Q: What does DFT-r2SCAN give for Nb4VCrC2N4 (Cm) (+1.5% biaxial strain in the (100) plane)?
A: The density of states within about 0.4 eV of the Fermi level is 0.379 states/eV per atom, the energy relative to the unstrained cell is 9.663 meV/atom and the mean in-plane stress, positive in tension is 9.943 GPa.

Q: What does DFT (LDA) give for TaNb2Mn (Immm, orthorhombic)?
A: The density of states within about 0.2 eV of the Fermi level is 0.626 states/eV per atom and the mean Fermi velocity is 5.259 10⁵ m/s.

Q: What does DFT-HSE06 give for V9Ti2Re (Cmmm) (+2% biaxial strain in the (010) plane)?
A: The volume is 13.9 Å³/atom.

Q: What does DFT-HSE06 give for Ba2Ni3 (P-3m1, trigonal)?
A: The energy of formation is 0.01 eV/atom.